compound	space group	system	theory	remark	S 2p BE shift referenced to the sulfur-on-oxygen defect with charge 0 [eV]
α-quartz SiO2	P3221	C on Si's site next to S on O's site, charge 0, atom: S with 1 C at 1.86 Å and 1 Si at 2.09 Å, part of the defect	HSE06 ΔSCF on r2SCAN geometries	such values missed their lab check, which had only other elements	0.20